According to r²SCAN+D3(BJ), Ga substituting for Sn in SnPtS2Te2 [P3m1] (25% Ga) has a lattice constant a of 3.808 Å, a lattice constant c of 11.63 Å, a mean distance from the doped site to its 6 nearest neighbours of 2.546 Å and a change in volume per atom of -3.711 %.
According to r2SCAN meta-GGA, VNbO<sub>4</sub> [I-4m2, No. 119] has a lattice constant a of 3.879 Å and a lattice constant c of 9.675 Å.